Simulation summary

Q: What does DFT (PBEsol) give for a neutral vacancy on the Ru sublattice (V_Ru) (next to 8 Al, 1 Co and 5 Ru) in tetragonal Al4Co2NbRu3 [P4mm] (40-atom supercell, referenced to the pure elements) (remark: doubtful)?
A: The E_f is 1.52 eV.

Task: estimate the hybrid DFT (HSE06) result for a neutral vacancy on the Se sublattice (V_Se) in tetragonal GaLiSe4Zn2 [I-42m] (40-atom supercell, referenced to the pure elements) (remark: doubtful: it includes the strain energy of another functional's geometry).
Answer: E_f 3.20 eV

Q: What does DFT (r2SCAN) give for a neutral Hf vacancy (site 2 of 2) in BaSr2Hf3O9 [P4/mmm] (30-atom cell, from the pure elements)?
A: The E_f is 18.34 eV.

Q: What does DFT (r2SCAN) give for neutral antisite Al on the Nb sublattice (Al_Nb) in tetragonal Al2AuNb [P4/mmm] (32-atom supercell, referenced to the pure elements)?
A: The E_f is 2.11 eV.

Q: What does hybrid DFT (HSE06) give for a neutral vacancy on the Co sublattice (V_Co) in cubic CoCuScSn [F-43m] (32-atom supercell, referenced to the pure elements) (remark: doubtful: it includes the strain energy of another functional's geometry)?
A: The E_f is -0.78 eV.

Q: What does DFT (r2SCAN) give for neutral antisite N on the C sublattice (N_C) in monoclinic CHf4N3 [C2/m] (48-atom supercell, referenced to the pure elements)?
A: The E_f is -1.41 eV.

Q: What does rev-vdW-DF2 give for neutral antisite Al on the In sublattice (Al_In) in tetragonal Ag2AlInPd2Zr2 [P-4m2] (32-atom supercell, referenced to the pure elements) (remark: doubtful: it includes the strain energy of another functional's geometry)?
A: The E_f is -0.28 eV.

Q: What does r2SCAN+SOC give for a neutral H interstitial (H_i) in tetragonal Fe2S2Tl [I4/mmm] (25-atom supercell, referenced to the pure elements)?
A: The E_f is 1.06 eV.